YMn₂GeC (100) surface [Cmcm], 3.7 Å thin film; DFT-PBEsol; surface energy: 2.16 J/m2
CdHgSTe (11-20) surface [P3m1], 8.7 Å thin film; DFT-PBEsol; surface energy: 0.14 J/m2
YSc₂InN₄ (100) surface [I4/mmm], 11.6 Å thin film; RPBE (remark: doubtful: it includes the strain energy of another functional's geometry); surface energy: 0.75 J/m2
ordered RhSi₀.₅Ge₀.₅ (010) surface [Pmc2₁], 19.3 Å thin film; DFT-PBE (remark: doubtful: it includes the strain energy of another functional's geometry); surface energy: 2.11 J/m2
CoNiAl₂ (110) surface [P4/mmm], 9.9 Å thin film; PET-OMat-S (machine-learned potential); surface energy: 1.76 J/m2
FeCoPd (110) surface [I4mm], 3.9 Å thin film; DFT-PBEsol; surface energy: 2.20 J/m2
ordered Zr₀.₅Ti₀.₅O₂ (100) surface [Pmn2₁], 5.8 Å thin film; DFT-PBEsol; surface energy: 0.38 J/m2
HfTa₄C₅ (100) surface [C2/m], 18.2 Å thin film; DFT-PBEsol; surface energy: 3.92 J/m2